Within DFT (LDA), Pt4Se3S (Pm-3m, cubic) (remark: doubtful: it includes the strain energy of another functional's geometry) is found to have a mixing energy relative to PtS and PtSe in the Fm-3m structure of 25.82 meV per atom.

Within DFT-PBEsol, Pt4SeS3 (Pm-3m, cubic) (remark: doubtful: the cell and its end members may not have kept one structure) is found to have a mixing energy relative to PtS and PtSe in the Fm-3m structure of 28.75 meV per atom.